DFT results

[r2SCAN ΔSCF] a-In–Ga–Zn–O with cation ratio In:Ga:Zn = 1:3:2, O atom (of a hydroxyl; neighbours Zn at 1.98 Å (which has 4 O), Ga at 2.08 Å (5 O), In at 2.21 Å (5 O); H at 1.016 Å; 1.02 Å from the defect) at interstitial H (charge -1; as a hydroxyl; nearest metals Zn at 2.2 Å, Ga at 2.5 Å, Ga at 2.7 Å, In at 2.8 Å and Ga at 3.0 Å) (remark: a learned potential made the glass; it may ionize in a larger cell; metals trap two of the electrons, and in HSE06 such forms are almost never as stable as charge +1; includes a lasting rearrangement of the glass; without the cell's charged background, about 0.2 eV higher per unit of positive charge): core-level O 1s binding-energy shift (relative to its element's mean in the defect-free film) = 0.45 eV